First-principles data

* Pt2TiHfS8 (space group C2/m): DFT-r2SCAN E_form -0.97 eV atom⁻¹
* TiSnBa2O6 (space group Pmm2): SevenNet-l3i5 (machine-learned potential) E_form -2.64 eV atom⁻¹
* GaIn2N3 (space group I4/mmm): PET-OMat-S (machine-learned potential) E_form 0.22 eV atom⁻¹
* VNb2WC4 (space group Pmm2): MACE-MPA-0 (machine-learned potential) E_form -0.17 eV atom⁻¹
* CsCl-type ruthenium monosilicide: DFT-r2SCAN E_form -0.64 eV atom⁻¹ [measured: RuSi (phase not stated): formation enthalpy -67 kJ/mol (298 K)]
* GeSb2Se2Te2 (space group Pmm2): DFT-r2SCAN (remark: doubtful: it includes the strain energy of another functional's geometry) E_form -0.06 eV atom⁻¹
* Nb4C3Al MAX phase: DFT-PBEsol E_form -0.66 eV atom⁻¹
* MoTaHfC3 (space group P-3m1), P-3m1 configuration, 0% heteroatomic pairs: DFT-PBEsol E_form -0.55 eV atom⁻¹